{"formula": "C32H28Cl2CuN4", "sg": "No. 2", "xc": "r2SCAN+rVV10", "quadrupole coupling size (Cl) [MHz]": 26.8, "highest NQR line (Cl) [MHz]": 13.7}